According to PBE, orthorhombic HfAl₂CaO₆ [Imm2, no. 44] (P = 12 GPa) has a computed bandgap of 4.2 eV.